First-principles data

Calculations on monoclinic Ca2 In1 O6 Pd1 in P2₁/c with r2SCAN yield a ⟨V_Bader⟩(Ca) of 11.4 Å3, a ⟨V_Bader⟩(Pd) of 10.4 Å3, a ⟨V_Bader⟩(In) of 11.2 Å3 and a ⟨V_Bader⟩(O) of 12.9 Å3.

With r2SCAN, we obtain for Hf3Pt4 in R-3 a ⟨V_Bader⟩(Hf) of 12.4 Å3 and a ⟨V_Bader⟩(Pt) of 21.8 Å3.

With r2SCAN, we obtain for tetragonal Cu1 Pt5 Sc4 in P4/mmm a ⟨V_Bader⟩(Sc) of 9.8 Å3, a ⟨V_Bader⟩(Pt) of 23.3 Å3 and a ⟨V_Bader⟩(Cu) of 11.7 Å3.

Calculations on tetragonal Co4 Hf5 Pt1 in P4/mmm with r2SCAN yield a ⟨V_Bader⟩(Hf) of 14.0 Å3, a ⟨V_Bader⟩(Co) of 17.9 Å3 and a ⟨V_Bader⟩(Pt) of 23.0 Å3.